Computed values

## alpha-AlF$_{3}$(11$\bar{2}$0), reaction Al* + F* + HBr(g) → AlBr* + HF(g) at a top Al atom (originally bonded to 5 F), 1.39 nm² supercell
rev-vdW-DF2//r²SCAN+rVV10 results
remark: not checked against measurements
ligand uptake energy (negative = exothermic): 0.29 eV

## zinc-blende cadmium sulphide, lead-on-cadmium substitution (Pb$_{\mathrm{Cd}}$)
r²SCAN with HSE06 band edges results
remark: a further charge may be stable
maximum stable charge state, q$_{max}$: 2 e
lower end of the stable charge-state range: 0.00 e